Simulation summary

Calculations on the (11-20) surface of Ti2AlC MAX phase (P63/mmc) (7.6 Å film) with optB88-vdW yield a near-Fermi-level density of states (DOS, window half-width ≈ 0.2 eV) of 0.789 states/eV per atom.
Calculations on a Nb substitutional on Ti in tetragonal ordered Zr$_{0.5}$Ti$_{0.5}$O$_{2}$ (I$\bar{4}$m2, #119) (site fraction 1/5) with PBE (remark: doubtful) yield a net magnetic moment of the simulation cell (spin only) of 0.111 Bohr magnetons and a largest on-site spin moment of 0.022 Bohr magnetons.